Simulation summary

wurtzite AlN (#186), Li_Al–Sc_Al, charge 0, spin 1, about Cs symmetry, nucleus: Al with 4 N at 1.87 to 1.89 Å, 1.89 Å from the atom with the most spin, mean of 2 alike by HSE06 (remark: the isotropic part lacks core polarization) => principal ²⁷Al hyperfine value (smallest in size) -11.8 MHz, principal ²⁷Al hyperfine value (middle in size) -13.4 MHz, principal ²⁷Al hyperfine value (largest in size) -13.7 MHz